Calculated properties

solid Nb(C5Me5)(C7H7) (C7H7 has SMILES C1=CC=C[CH-]C=C1), molecular crystal, space group Pnma, 4 formula units per primitive cell, hypothetical packing copied from the Ta analogue, an ordered model of a disordered crystal / PBE0-D4//rev-vdW-DF2 (remark: the same calculation in rev-vdW-DF2 missed its lab check on differences between like compounds) / electronic sublimation energy (no vibrational corrections) 94.0 kJ mol⁻¹ / estimated sublimation enthalpy ΔH_sub at 298 K (static ΔE_sub − 2RT) 89.1 kJ mol⁻¹ / D4 dispersion contribution to the static sublimation energy 104.3 kJ mol⁻¹
sublimation 1/2 Ti2(C6H15NSi)2(NMe2)4(s) → TiC10H27N3Si(g) (C6H15NSi has SMILES CC(C)(C)[Si](C)(C)[N-2]), P21/c molecular crystal with 2 formula units in the primitive unit cell / r2SCAN-D4//rev-vdW-DF2 (remark: the same calculation in rev-vdW-DF2 missed its lab check on differences between like compounds) / electronic sublimation energy (no vibrational corrections) 291.1 kJ mol⁻¹ / solid-to-gas enthalpy change at 298 K 287.1 kJ mol⁻¹
solid Ga(C17H32N3)(Me)2 (C17H32N3 has SMILES CCN(CC)C(=NC1CCCCC1)[N-]C1CCCCC1), molecular crystal, space group C2/c, 2 formula units per primitive cell, hypothetical packing copied from the Al analogue / PBE0-D4//rev-vdW-DF2 (remark: the same calculation in rev-vdW-DF2 missed its lab check on differences between like compounds) / electronic sublimation energy (no vibrational corrections) 118.4 kJ mol⁻¹ / estimated sublimation enthalpy ΔH_sub at 298 K (static ΔE_sub − 2RT) 113.5 kJ mol⁻¹ / D4 dispersion contribution to the static sublimation energy 132.7 kJ mol⁻¹
sublimation 1/4 Cu4(C3H9O3P)4(O2CCF3)4(s) → CuC5F3H9O5P(g) (C3H9O3P has SMILES COP(OC)OC), molecular crystal in P-1 with Z = 2 in the primitive cell, ordered approximant of a disordered structure / rev-vdW-DF2 (remark: this method missed its lab check on differences between like compounds; this functional's sublimation energies depend on the pseudopotentials) / electronic sublimation energy (no vibrational corrections) 144.1 kJ mol⁻¹ / solid-to-gas enthalpy change at 298 K 139.5 kJ mol⁻¹
sublimation of 2 mol of solid Be(BH4)2 to 1 mol of gaseous Be2B4H16, structural motif: chains, space group: I41cd, formula units per primitive cell: 8 / PBE0-D4//rev-vdW-DF2 (remark: the same calculation in rev-vdW-DF2 missed its lab check on differences between like compounds) / electronic sublimation energy (no vibrational corrections) 101.7 kJ mol⁻¹ / solid-to-gas enthalpy change at 298 K 95.5 kJ mol⁻¹
sublimation 1/2 Zn2(C6H14NO)2(Et)2(s) → ZnC8H19NO(g) (C6H14NO has SMILES CC([O-])CCN(C)C), P-1 molecular crystal with 2 formula units in the primitive unit cell / r2SCAN+rVV10//rev-vdW-DF2 (remark: the same calculation in rev-vdW-DF2 missed its lab check on differences between like compounds; the volume may be wrong, to judge by measurements) / electronic sublimation energy (no vibrational corrections) 165.5 kJ mol⁻¹ / solid-to-gas enthalpy change at 298 K 161.3 kJ mol⁻¹
sublimation Ga2(NHtBu)2H4(s) → Ga2(NHtBu)2H4(g), molecular crystal, space group Pccn, 4 formula units per primitive cell / r2SCAN+rVV10//rev-vdW-DF2 (remark: the same calculation in rev-vdW-DF2 missed its lab check on differences between like compounds) / electronic sublimation energy (no vibrational corrections) 94.6 kJ mol⁻¹ / estimated sublimation enthalpy ΔH_sub at 298 K (static ΔE_sub − 2RT) 89.6 kJ mol⁻¹
solid SbCl5, molecular crystal, space group C2221 / r2SCAN+rVV10//rev-vdW-DF2 (remark: the same calculation in rev-vdW-DF2 missed its lab check on differences between like compounds) / electronic sublimation energy (no vibrational corrections) 61.1 kJ mol⁻¹ / solid-to-gas enthalpy change at 298 K 56.2 kJ mol⁻¹
solid W(acac)(OMe)3O, molecular crystal, space group P21/c, 4 formula units per primitive cell / PBE0-D4//rev-vdW-DF2 (remark: the same calculation in rev-vdW-DF2 missed its lab check on differences between like compounds) / electronic sublimation energy (no vibrational corrections) 115.7 kJ mol⁻¹ / solid-to-gas enthalpy change at 298 K 110.5 kJ mol⁻¹ / D4 dispersion contribution to the static sublimation energy 99.5 kJ mol⁻¹
solid Al(iPr-guan)3, hypothetical molecular crystal built by substitution into the In analogue's structure, P-1, 2 f.u. per primitive cell / rev-vdW-DF2 (remark: this method missed its lab check on differences between like compounds; this functional's sublimation energies depend on the pseudopotentials) / electronic sublimation energy (no vibrational corrections) 150.5 kJ mol⁻¹ / solid-to-gas enthalpy change at 298 K 147.0 kJ mol⁻¹ / energy required to separate the crystal into isolated molecules frozen at their crystal geometry 156.6 kJ mol⁻¹ / ΔE_relax (isolated molecule, crystal geometry → optimized geometry) -6.1 kJ mol⁻¹
solid Co(C15H21Si) (C15H21Si has SMILES CC1=C(C)C(C[Si](C)(C)c2ccc[cH-]2)=C1C), P-1 molecular crystal with 4 formula units in the primitive unit cell / r2SCAN-D4//rev-vdW-DF2 (remark: the same calculation in rev-vdW-DF2 missed its lab check on differences between like compounds) / electronic sublimation energy (no vibrational corrections) 90.4 kJ mol⁻¹ / estimated sublimation enthalpy ΔH_sub at 298 K (static ΔE_sub − 2RT) 85.4 kJ mol⁻¹ / D4 dispersion contribution to the static sublimation energy 61.5 kJ mol⁻¹
sublimation 1/2 Ga2(C4H7O3)2(Me)4(s) → GaC6H13O3(g) (C4H7O3 has SMILES COC(=O)C(C)[O-]), P21/c molecular crystal with 2 formula units in the primitive unit cell / PBE0-D4//rev-vdW-DF2 (remark: the same calculation in rev-vdW-DF2 missed its lab check on differences between like compounds) / electronic sublimation energy (no vibrational corrections) 126.5 kJ mol⁻¹ / solid-to-gas enthalpy change at 298 K 119.2 kJ mol⁻¹
solid Ti(C14H18)(Me)2 (C14H18 has SMILES CC1=C(C)C2=C(C)C(C)=C(C)C2=C1C), P21/c molecular crystal with 4 formula units in the primitive unit cell / rev-vdW-DF2 (remark: this method missed its lab check on differences between like compounds; this functional's sublimation energies depend on the pseudopotentials) / electronic sublimation energy (no vibrational corrections) 106.7 kJ mol⁻¹ / estimated sublimation enthalpy ΔH_sub at 298 K (static ΔE_sub − 2RT) 101.8 kJ mol⁻¹ / energy required to separate the crystal into isolated molecules frozen at their crystal geometry 109.6 kJ mol⁻¹ / ΔE_relax (isolated molecule, crystal geometry → optimized geometry) -2.9 kJ mol⁻¹
sublimation Al(tmeda)H3(s) → Al(tmeda)H3(g), structural motif: chains, space group: P21/c, formula units per primitive cell: 4 / rev-vdW-DF2 (remark: this method missed its lab check on differences between like compounds; this functional's sublimation energies depend on the pseudopotentials) / electronic sublimation energy (no vibrational corrections) 120.6 kJ mol⁻¹ / solid-to-gas enthalpy change at 298 K 113.3 kJ mol⁻¹
solid Hf(C8H13O3)4 (C8H13O3 has SMILES CC([O-])=CC(=O)OC(C)(C)C), hypothetical molecular crystal built by substitution into the Zr analogue's structure, I41/a, 2 f.u. per primitive cell / r2SCAN+rVV10//rev-vdW-DF2 (remark: the same calculation in rev-vdW-DF2 missed its lab check on differences between like compounds) / electronic sublimation energy (no vibrational corrections) 207.1 kJ mol⁻¹ / solid-to-gas enthalpy change at 298 K 202.8 kJ mol⁻¹
sublimation Ga2(C8H15N2)2(Me)4(s) → Ga2(C8H15N2)2(Me)4(g) (C8H15N2 has SMILES CC(C)(C)N=C1CCC[N-]1), hypothetical molecular crystal built by substitution into the Al analogue's structure, P21/c, 4 f.u. per primitive cell / rev-vdW-DF2 (remark: this method missed its lab check on differences between like compounds; this functional's sublimation energies depend on the pseudopotentials) / electronic sublimation energy (no vibrational corrections) 142.0 kJ mol⁻¹ / estimated sublimation enthalpy ΔH_sub at 298 K (static ΔE_sub − 2RT) 137.1 kJ mol⁻¹ / energy required to separate the crystal into isolated molecules frozen at their crystal geometry 148.8 kJ mol⁻¹ / ΔE_relax (isolated molecule, crystal geometry → optimized geometry) -6.8 kJ mol⁻¹
solid C8H24N4O4Si (SMILES CN(C)O[Si](ON(C)C)(ON(C)C)ON(C)C), P21/c molecular crystal with 4 formula units in the primitive unit cell / rev-vdW-DF2 (remark: this method missed its lab check on differences between like compounds; this functional's sublimation energies depend on the pseudopotentials) / electronic sublimation energy (no vibrational corrections) 110.3 kJ mol⁻¹ / estimated sublimation enthalpy ΔH_sub at 298 K (static ΔE_sub − 2RT) 105.3 kJ mol⁻¹ / energy required to separate the crystal into isolated molecules frozen at their crystal geometry 118.7 kJ mol⁻¹ / ΔE_relax (isolated molecule, crystal geometry → optimized geometry) -8.5 kJ mol⁻¹
sublimation Ga2(mmp)2Cl4(s) → Ga2(mmp)2Cl4(g), P21/c molecular crystal with 2 formula units in the primitive unit cell / r2SCAN+rVV10//rev-vdW-DF2 (remark: the same calculation in rev-vdW-DF2 missed its lab check on differences between like compounds) / electronic sublimation energy (no vibrational corrections) 150.8 kJ mol⁻¹ / solid-to-gas enthalpy change at 298 K 145.7 kJ mol⁻¹
solid Al2(NEt2)2(tBu)Cl3, hypothetical molecular crystal built by substitution into the Ga analogue's structure, P21/c, 4 f.u. per primitive cell / r2SCAN+rVV10//rev-vdW-DF2 (remark: the same calculation in rev-vdW-DF2 missed its lab check on differences between like compounds) / electronic sublimation energy (no vibrational corrections) 128.3 kJ mol⁻¹ / estimated sublimation enthalpy ΔH_sub at 298 K (static ΔE_sub − 2RT) 123.4 kJ mol⁻¹
the sublimation 1/2 Al2(C7H17N2)2H4(s) → AlC7H19N2(g) (C7H17N2 has SMILES CN(C)CC(C)(C)C[NH-]), molecular crystal, space group P21/c, 2 formula units per primitive cell, hypothetical packing copied from the Ga analogue / PBE0-D4//rev-vdW-DF2 (remark: the same calculation in rev-vdW-DF2 missed its lab check on differences between like compounds) / electronic sublimation energy (no vibrational corrections) 112.9 kJ mol⁻¹ / estimated sublimation enthalpy ΔH_sub at 298 K (static ΔE_sub − 2RT) 108.0 kJ mol⁻¹
sublimation 1/2 Al2(dmae)2(Me)4(s) → AlC6H16NO(g), molecular crystal, space group Pccn, 4 formula units per primitive cell, hypothetical packing copied from the In analogue / rev-vdW-DF2 (remark: this method missed its lab check on differences between like compounds; this functional's sublimation energies depend on the pseudopotentials) / electronic sublimation energy (no vibrational corrections) 132.7 kJ mol⁻¹ / solid-to-gas enthalpy change at 298 K 126.8 kJ mol⁻¹
solid Co(tBu-amd)2, molecular crystal, space group Aea2, 2 formula units per primitive cell / r2SCAN+rVV10//rev-vdW-DF2 (remark: the same calculation in rev-vdW-DF2 missed its lab check on differences between like compounds) / electronic sublimation energy (no vibrational corrections) 135.4 kJ mol⁻¹ / solid-to-gas enthalpy change at 298 K 129.5 kJ mol⁻¹
solid Ru(C5H3BrI)(C5H5) (C5H3BrI has SMILES Brc1c[cH-]cc1I), molecular crystal, space group P212121, 4 formula units per primitive cell, hypothetical packing copied from the Fe analogue / PBE0-D4//rev-vdW-DF2 (remark: the same calculation in rev-vdW-DF2 missed its lab check on differences between like compounds) / electronic sublimation energy (no vibrational corrections) 99.0 kJ mol⁻¹ / solid-to-gas enthalpy change at 298 K 94.3 kJ mol⁻¹ / D4 dispersion contribution to the static sublimation energy 104.0 kJ mol⁻¹
sublimation Ga2(hmds)2(Me)2(NH2)2(s) → Ga2(hmds)2(Me)2(NH2)2(g), P21/c molecular crystal with 2 formula units in the primitive unit cell / PBE0-D4//rev-vdW-DF2 (remark: the same calculation in rev-vdW-DF2 missed its lab check on differences between like compounds) / electronic sublimation energy (no vibrational corrections) 141.1 kJ mol⁻¹ / estimated sublimation enthalpy ΔH_sub at 298 K (static ΔE_sub − 2RT) 136.2 kJ mol⁻¹ / D4 dispersion contribution to the static sublimation energy 158.1 kJ mol⁻¹
vaporization of solid Ni2(C5H5)2(CO)2 to Ni2(C5H5)2(CO)2(g), molecular crystal in P-1 with Z = 4 in the primitive cell, ordered approximant of a disordered structure / r2SCAN+rVV10//rev-vdW-DF2 (remark: the same calculation in rev-vdW-DF2 missed its lab check on differences between like compounds) / electronic sublimation energy (no vibrational corrections) 115.3 kJ mol⁻¹ / estimated sublimation enthalpy ΔH_sub at 298 K (static ΔE_sub − 2RT) 110.4 kJ mol⁻¹
solid AsCl3, molecular crystal, space group P212121, 4 formula units per primitive cell / rev-vdW-DF2 (remark: this method missed its lab check on differences between like compounds; this functional's sublimation energies depend on the pseudopotentials) / electronic sublimation energy (no vibrational corrections) 61.5 kJ mol⁻¹ / solid-to-gas enthalpy change at 298 K 56.6 kJ mol⁻¹ / energy required to separate the crystal into isolated molecules frozen at their crystal geometry 64.2 kJ mol⁻¹ / ΔE_relax (isolated molecule, crystal geometry → optimized geometry) -2.7 kJ mol⁻¹
bulk crystalline platinum acetylacetonate [Pt(acac)2], P-1 molecular crystal with 1 formula unit in the primitive unit cell / rev-vdW-DF2 (remark: this method missed its lab check on differences between like compounds; this functional's sublimation energies depend on the pseudopotentials) / electronic sublimation energy (no vibrational corrections) 128.9 kJ mol⁻¹ / solid-to-gas enthalpy change at 298 K 123.8 kJ mol⁻¹ / energy required to separate the crystal into isolated molecules frozen at their crystal geometry 135.5 kJ mol⁻¹ / ΔE_relax (isolated molecule, crystal geometry → optimized geometry) -6.6 kJ mol⁻¹
solid Sn(PMe3)2Cl4, P21/c molecular crystal with 2 formula units in the primitive unit cell / r2SCAN-D4//rev-vdW-DF2 (remark: the same calculation in rev-vdW-DF2 missed its lab check on differences between like compounds) / electronic sublimation energy (no vibrational corrections) 143.2 kJ mol⁻¹ / solid-to-gas enthalpy change at 298 K 137.9 kJ mol⁻¹ / D4 dispersion contribution to the static sublimation energy 67.7 kJ mol⁻¹
solid Ga(Me)3, C2/c molecular crystal with 8 formula units in the primitive unit cell / PBE0-D4//rev-vdW-DF2 (remark: the same calculation in rev-vdW-DF2 missed its lab check on differences between like compounds) / electronic sublimation energy (no vibrational corrections) 58.3 kJ mol⁻¹ / solid-to-gas enthalpy change at 298 K 50.6 kJ mol⁻¹ / D4 dispersion contribution to the static sublimation energy 52.6 kJ mol⁻¹
bulk crystalline gallium acetylacetonate [Ga(acac)3], hypothetical molecular crystal built by substitution into the Al analogue's structure, P21/c, 4 f.u. per primitive cell / rev-vdW-DF2 (remark: this method missed its lab check on differences between like compounds; this functional's sublimation energies depend on the pseudopotentials) / electronic sublimation energy (no vibrational corrections) 143.0 kJ mol⁻¹ / solid-to-gas enthalpy change at 298 K 137.9 kJ mol⁻¹ / energy required to separate the crystal into isolated molecules frozen at their crystal geometry 151.7 kJ mol⁻¹ / ΔE_relax (isolated molecule, crystal geometry → optimized geometry) -8.7 kJ mol⁻¹
sublimation 1/2 Ga2(tBu)4(C2H4N)2(s) → GaC10H22N(g) (C2H4N has SMILES [CH-]=NC), P21/c molecular crystal with 2 formula units in the primitive unit cell / rev-vdW-DF2 (remark: this method missed its lab check on differences between like compounds; this functional's sublimation energies depend on the pseudopotentials) / electronic sublimation energy (no vibrational corrections) 184.5 kJ mol⁻¹ / estimated sublimation enthalpy ΔH_sub at 298 K (static ΔE_sub − 2RT) 179.5 kJ mol⁻¹
solid Ga(MeCN)Cl3, molecular crystal, space group P21/c / rev-vdW-DF2 (remark: this method missed its lab check on differences between like compounds; this functional's sublimation energies depend on the pseudopotentials) / electronic sublimation energy (no vibrational corrections) 112.0 kJ mol⁻¹ / solid-to-gas enthalpy change at 298 K 107.3 kJ mol⁻¹ / energy required to separate the crystal into isolated molecules frozen at their crystal geometry 120.2 kJ mol⁻¹ / ΔE_relax (isolated molecule, crystal geometry → optimized geometry) -8.2 kJ mol⁻¹